Calculated properties

Within r²SCAN, PdTi3S6 (P-31c) is found to have a Fermi-level DOS projected onto Pd 4d orbitals (per eV per Pd atom) of 0.57, a Fermi-level DOS projected onto Ti 3d orbitals (per eV per Ti atom) of 0.43 and a Fermi-level DOS projected onto S 3p orbitals (per eV per S atom) of 0.14.
Within r²SCAN, Sc2Ru3Al (Cmmm) is found to have an imaginary part of the interband dielectric function at 0.5 eV of 66, an imaginary part of the interband dielectric function at 0.75 eV of 37, an imaginary part of the interband dielectric function at 1 eV of 30, an imaginary part of the interband dielectric function at 1.25 eV of 17, an imaginary part of the interband dielectric function at 1.5 eV of 11 and an imaginary part of the interband dielectric function at 2 eV of 7.4.